Simulation summary

Calculations on TaNb2WC4 in R3m (R3m order with 10% unlike pairs) with r²SCAN yield a ρ of 11.30 g cm⁻³, an average nearest-neighbor distance of 2.209 Å, a cell length a of 3.147 Å and a c-axis lattice parameter of 61.54 Å. With vdW-DF-cx, we obtain for K2MnFeC6N6 in Fm-3m a max. atomic spin moment m_s of 4.403 Bohr magnetons. With optB86b-vdW, we obtain for CdHg3Ge2Si2P8 in C2 (on the lattice of CdHg3Sn2Si2P8) an average DOS within approximately ±0.4 eV of the Fermi level of 0.216 states/eV per atom. Calculations on Ba2GdSbO6 in P4/mmm (P4/mmm order with 67% unlike pairs) with PBEsol+SOC yield a max. atomic spin moment m_s of 6.703 Bohr magnetons and a maximum absolute local orbital moment of 0.012 Bohr magnetons.